Computed values

With a learned potential, on a structure that the potential relaxed and DFT didn't, we obtain for Sm<sub>4</sub>Mg<sub>13</sub>Pd<sub>4</sub>Cd<sub>3</sub> in Cmmm a MLIP-relaxed volume (no DFT relaxation) of 22.08 Å³/atom, a formation energy from a machine-learning potential on its own relaxed structure without DFT relaxation of -0.356 eV/atom and an energy relative to competing phases from a machine-learning potential, on a geometry optimized with the potential but not with DFT of 44 meV per atom.